- C_i near the SiO2/4H-SiC interface, polar (0001) and (000-1) faces, 2.1 Å into the amorphous SiO2 from interface 1, the Si face, (0001), of 4H-SiC against SiO2, bonded to 1 O at charge +2, bonded to 1 H + 1 O + 1 Si at charge -1: HSE06 (remark: one site in one model; shallow levels aren't counted; its rebonding leaves an atom further out short of a bond; the defect moves or rebonds away from this site; its depth differs with its charge) stable charge state at the CBM of 4H-SiC 0.00 e